Simulation summary

## CoNiCd2 in P4/mmm
SevenNet-0 (machine-learned potential) results
remark: doubtful: it relaxed to a cell whose proportions differ from the given one's by over 8%
formation enthalpy: 0.25 eV atom⁻¹

## orthorhombic MnSn4 in Fmmm
HSE06 results
formation enthalpy: 0.10 eV atom⁻¹

## rhombohedral Na2YAgBr6 in R3
PBEsol results
formation enthalpy: -1.56 eV atom⁻¹

## YScAg4 in C2/m
PET-OMat-S (machine-learned potential) results
formation enthalpy: -0.32 eV atom⁻¹

## rhombohedral Ti3MoC4 in R-3m
HSE06 results
formation enthalpy: -0.79 eV atom⁻¹

## ScInGa2N4 in P3m1
r2SCAN results
formation enthalpy: -0.74 eV atom⁻¹

## monoclinic Cu2Al2Se3Te in C2
r2SCAN results
formation enthalpy: -0.66 eV atom⁻¹

## rhombohedral ordered HgSe0.75Te0.25 in R3m
r2SCAN results
formation enthalpy: -0.23 eV atom⁻¹

## rhombohedral Al7N3Sb4 in R3
HSE06 results
formation enthalpy: -0.41 eV atom⁻¹

## tetragonal Zr2Zn2Ag2InAl in P-4m2
optB88-vdW results
remark: doubtful: it includes the strain energy of another functional's geometry
formation enthalpy: -0.15 eV atom⁻¹

## hexagonal BaCuSn in P6_3/mmc
PBEsol results
formation enthalpy: -0.38 eV atom⁻¹

## orthorhombic CaLaRu4P4 in Cmmm
PBEsol results
remark: doubtful: it relaxed to a cell whose proportions differ from the given one's by over 8%
formation enthalpy: -1.03 eV atom⁻¹